formula	space group	system	functional	remark	E_vac − EF [eV]
monoclinic Ta2V2C3	C2/m	(001) slab, 5.0 Å thin film	DFT-r2SCAN	-	3.99
rhombohedral Ir3Co	R-3m	(11-20) slab, 6.7 Å thin film	BEEF-vdW	-	4.85
triclinic Au2GeBi2	P-1	(100) slab, 7.9 Å thin film	DFT-HSE06	-	4.15
monoclinic Ti2W	P2_1/m	(010) slab, 8.9 Å thin film	DFT-r2SCAN	-	4.37
V3S4	C2/m	(110) surface, 12.2 Å film	DFT-PBEsol	not the ground state	4.86
rhombohedral Ba4SiGe	R-3m	(10-10) slab, 9.6 Å thin film	DFT-PBEsol	-	2.07
Pd2Au6Al	-	(100)-oriented film, film thickness ~14 Å, plane indexed on the ordered lattice	DFT-r2SCAN	-	4.97
BaSr8Ca4	-	(100)-oriented film, ~7 Å thick, indexed on the ordered crystal's axes, outermost Ca replaced by Na	BLYP	-	1.16
rhombohedral Ni3Ag3Sn2	R-3m	(11-20) slab, 4.3 Å thin film	DFT-PBEsol	-	4.38
tetragonal Ti3RhPt2	P4/mmm	(110) slab, 8.0 Å thin film	DFT-r2SCAN	-	4.13
half-Heusler YbPtSb	-	(110) slab, 9.2 Å thin film	DFT-r2SCAN	-	3.59
tetragonal LaNiCuAl2	P4/nmm	(100) slab, 4.2 Å thin film	optB86b-vdW	-	3.07